Computed values

| formula | space group | case | functional | remark | result |
|---|---|---|---|---|---|
| HF attack on Si(OH)3-CH2CH2SiH3 (a cluster representing SiC or SiCO) in water leading to Si–C cleavage | - | extra explicit waters: 3, etchant: 1 M, mechanism: associative | ωB97M-V/SMD//B3LYP-D4 | this method missed its lab check | Gibbs free energy of the reactant complex relative to the separated reactants at 25 °C 23.0 kJ/mol; relative Gibbs energy of TS1 (Si-F bond forming and H transfer, 25 °C, separated reactants taken as zero) 71.8 kJ/mol; G(adduct intermediate) − G(separated reactants) at 25 °C 68.9 kJ/mol; ΔG‡ of TS2 for Si–C cleavage with 2 H transfers at 25 °C, measured from the separated reactants 163.0 kJ/mol; G_rel of the product complex (25 °C, reference: infinitely separated reactants) -99.3 kJ/mol |
| LiRuGa2 | Fm-3m, No. 225 | - | r²SCAN + SOC | not checked against measurements | squared intraband plasma frequency in energy units, ħ²ω_p² 44.3 eV² |
| O-site N dopant in amorphous InGaZnO (In/Ga/Zn = 1/2/1) | - | - | DD-PBE0 | a learned potential made the glass; not checked against measurements, and a related check on crystals missed; a single hole may be bound too weakly | standard deviation of the (+1/0) charge transition level over sites 0.57 eV; standard deviation of the (0/-1) charge transition level over sites 0.40 eV; site-to-site standard deviation of the charge transition level ε(+1/0) relative to the VBM 0.56 eV; site-to-site standard deviation of the charge transition level ε(0/-1) relative to the VBM 0.41 eV |
| O-site N in amorphous In-Zn mixed oxide ([In]:[Zn] = 5:1) | - | on a host O site, original nearest neighbours Zn (1.86 Å), Zn (1.98 Å) and In (2.04 Å) | DFT (r2SCAN) | a learned potential made the glass; not checked against measurements, and a related check on crystals missed; one site in one model; in a larger cell the conduction band may take its electrons | (1+/1-) defect level above the top of the valence band 1.00 eV |
| gaseous Si(OH)(OSiH3)3 | - | - | ωB97X-D3(BJ) | - | electric dipole magnitude 0.85 D |
| barium-doped tetragonal Hf0.75Zr0.25O2 (space group P42/nmc) with Ba on 3.12% of its cation sites and compensating vacancies on 1.56% of its O sites | - | fully relaxed Hf23Zr8BaO63 supercell, one special quasi-random structure | r²SCAN+rVV10 | not checked against measurements; the tetragonal cell is distorted, and is tetragonal only on average | direction-averaged optical permittivity 4.83 |
| InGaZnO4 (amorphous, quench rate = 270 K/ps) | - | O atom (bonded to 2 In and 2 Ga at 1.90 to 2.30 Å), pristine, quenched model 5 | r²SCAN with semicore states | such values missed their lab check; a learned potential made the glass | ¹⁷O quadrupole coupling C_Q (eQV_zz/h) -1.21 MHz |
| formation of Si(OH)3(SiH3) and SiH4 from H2O and Si(OH)2(SiH3)2 in aqueous solution | - | 1 molar in pure water, molecules treated as undissociated, explicit solvent omitted | r²SCAN-D4/SMD//B3LYP-D4 | checked against only a few measurements | G(products) − G(reactants) at 25 °C -122.2 kJ/mol |
| unsupported (011) nanosheet comprising 8 cationic layers of orthorhombic Pca21-Hf0.5Zr0.5O2 | - | polar axis c, Hf and Zr in alternate planes, with 2 × (F⁻ added on the positive face and O replaced by F on the negative face) per 37 Å² cell, faces named by its polarization as cut | r²SCAN+rVV10 | not checked against measurements; the film left that phase as it relaxed, and what it became depends on the search | ⟨d_bond⟩ in cation layer 7 from the P+ face 2.132 angstrom; ⟨d_bond⟩ in cation layer 8 from the P+ face 2.076 angstrom |
| β-Si3N4 | P6_3/m, No. 176 | substitutional Sn impurity at the Si site, charge 0, atom: N with 2 Si at 1.70 Å and 1 Sn at 1.97 Å, 2.0 Å from the defect | r²SCAN ΔSCF | such values missed their lab check | N 1s core-level shift relative to the same site in the perfect crystal -0.34 eV; N 1s binding energy minus its site-averaged value in the defect-free lattice -0.24 eV; initial-state term of ΔE_B(N 1s) (defective minus perfect crystal, same site) -0.11 eV; final-state relaxation contribution to the N 1s BE shift from the perfect-lattice value at the same site -0.23 eV |
| CH3CH(CH)NC(CH3)NCH(CH)CH3* dissociation to CH3CH(C)NC(CH3)NCH(CH)CH3* + H* at the (0001) surface of cobalt | - | - | rev-vdW-DF2 | this method missed its lab check | reaction barrier measured from the adsorbed reactant 0.48 eV |
| gas-phase TS for MoCl5 + Si(NH2)(OSiH3)3 → Mo(NHSi(OSiH3)3)Cl4 + HCl | - | doublet path; second reactant: a molecular model of an amino group on oxide; surface modeled: silicon oxynitride | ωB97X-D3(BJ) | - | d(Mo–Cl) of the breaking bond 2.76 angstrom; bond order (Mayer) of the Mo–Cl bond undergoing cleavage 0.50; d(H–N) of the breaking bond 1.52 angstrom; bond order (Mayer) of the H–N bond undergoing cleavage 0.16; r(Mo–N) for the bond being formed 2.00 angstrom; Mayer bond order of the developing molybdenum–nitrogen bond 0.86 |
| initially clean Ag(100) after adsorption of 9.0 Cl atoms per nm² | - | reaction Cl(g) → Cl(surface), 1.33 nm² surface cell | RPBE//r²SCAN+rVV10 | r2SCAN+rVV10 missed its lab check; a rebuilt layer, which a real surface needn't reach | cumulative average reaction energy up to this coverage, starting from zero -2.34 eV |
| amorphous Ga2O3 | - | O atom (bonded to 3 Ga; 3.91 Å from the defect) at an O vacancy (charge 0; the missing O was bonded to 4 Ga; nearest metals Ga at 1.5 Å, Ga at 1.8 Å, Ga at 2.3 Å, Ga at 2.3 Å and Ga at 3.4 Å) | DFT (r2SCAN) | not checked against measurements; a learned potential made the glass; with the core hole its sign may differ | initial-state O 1s core-level binding energy shift relative to the O average in the defect-free film 0.56 eV; initial-state O 1s core-level shift (CLS) from the same atom's binding energy in the pristine structure 0.29 eV |
| dried amorphous SiO2 with 1.4 × 10¹⁴ free OH/cm² and strained, exposed surface Si | - | reaction Si3H8 → SiH2(SiH3)* + SiH3* (opening one of the surface's Si-O bonds), surface cell area 1.45 nm², p = 10 Pa | transition-state theory on rev-vdW-DF2//r²SCAN+rVV10 | this method missed its lab check on sticking probabilities; one patch of a glass that a learned potential made; the slab has a lower form; with estimated vibrations | log₁₀ of the net reaction rate per surface site (s⁻¹) at 150 °C, side reactions ignored -9.0; log₁₀ of the net reaction rate per surface site (s⁻¹) at 250 °C, side reactions ignored -7.5; log₁₀ of the net reaction rate per surface site (s⁻¹) at 350 °C, side reactions ignored -6.5; log₁₀ of the net reaction rate per surface site (s⁻¹) at 450 °C, side reactions ignored -6.2 |
| CH3C(CH3)C(CH3)CH3* → CH3C(CH2)C(CH3)CH3* + H* step on ruthenium/silicon-terminated CsCl-type RuSi(110) | - | - | harmonic transition-state theory on RPBE//rev-vdW-DF2 | the reactant is unbound in this method, so this means little | log10 k_fwd (s⁻¹) at 200 °C 3.8; log10 k_fwd (s⁻¹) at 300 °C 5.4; log10 k_fwd (s⁻¹) at 400 °C 6.5 |
| F at the fcc Ir Σ5 (310)[001] symmetric tilt GB | - | Ir substitutional site, 1.2 Å off the boundary plane, 1 solute/0.94 nm² | DFT (r2SCAN) | this method missed its lab check | solute segregation energy, referenced to a substitutional site in bulk Ir (negative values favour segregation) -1.05 eV |
| InP | - | substitutional O impurity at the P site, spin magnetic moments of 0 and 1 μB in charge states +1 and 0, respectively | hybrid DFT (HSE06) | such energies were too low in their lab check | vertical photoluminescence energy for electron capture at charge +1 0.09 eV; vertical excitation energy from the defect level to the CBM, initial charge state 0 0.33 eV; vertical optical emission energy, defect to valence band, charge 0 before capture 1.02 eV; vertical optical ionization energy, hole to the valence band, initial charge state +1 1.26 eV |
| amorphous In-Ga-Zn-O (In:Ga:Zn = 5:1:6) | - | O atom (bonded to 2 In, 1 Ga and 1 Zn; to 1 In, 1 Ga and 1 Zn without the defect; 3.65 Å from the defect) at an O vacancy holding one H (charge -1; as H on metal; the missing O was bonded to 1 In, 1 Ga and 1 Zn; nearest metals Ga at 1.6 Å, In at 2.2 Å, Zn at 2.9 Å, In at 3.3 Å and In at 3.5 Å) | HSE06 on r²SCAN geometries | such values missed their lab check; a learned potential made the glass; it may ionize in a larger cell; metals trap two of the electrons, and in HSE06 such forms are almost never as stable as charge +1 | ¹⁷O quadrupole coupling C_Q (eQV_zz/h) 4.01 MHz |
| surface reaction cyclo[CH(SiH3)CHCHCHCH](ads) → cyclo[CH(SiH2)CHCHCHCH](ads) + H(ads) on CoSi(100) with mixed Co/Si termination | - | - | rev-vdW-DF2 | this method missed its lab check; the barrier may be too low, as DFT didn't follow the whole path; it probably has a faster way to split | reaction barrier measured from the adsorbed reactant 0.15 eV; transition-state energy relative to the gas-phase reactant -1.96 eV |
| CO adsorbed on Si-terminated PtSi(011) (axes b < a < c) | - | - | detailed balance with unit sticking on optB88-vdW//rev-vdW-DF2 | the same calculation in rev-vdW-DF2 missed its lab check on binding energies | log10(k_d/s⁻¹) for desorption at 200 °C 9.5; log10(k_d/s⁻¹) for desorption at 300 °C 10.5; log10(k_d/s⁻¹) for desorption at 400 °C 11.1 |
| O/W(100) (bcc) with one O adatom per cell | - | A = 161 Å² per surface cell | DFT (r2SCAN) | not checked against measurements; the bare face reconstructs in this cell | share of surface-reflected electrons that conserve k∥ 0.74; probability of electron reflection into another band 0.32 |
| ferroelectric orthorhombic HfO2 | - | Cu interstitial defect, at the lowest point of the migration energy curve | DFT (PBEsol) | not checked against measurements | relaxation volume in charge state +2 with the Fermi level at the valence band maximum 9.8 Å³; relaxation volume ΔV_rel of the +2 charge state, Fermi energy at the conduction band edge 13.5 Å³ |
| SnO2 (P42/mnm) with W on 4.17% of the Sn sites (1.1×10²¹ cm⁻³) | - | periodic array of neutral dopants, at the undoped r2SCAN lattice, no spin-orbit coupling | DFT (r2SCAN) | not checked against measurements; dopant states pin the Fermi level, so the carrier count is an estimate | Fermi level relative to the conduction band minimum in the rigid-band model of the undoped host with the same number of electrons 1.115 eV; Fermi-level DOS of the undoped crystal in the rigid-band approximation (RBA) at the same electron density n 1.5e+21 per eV per cm³ |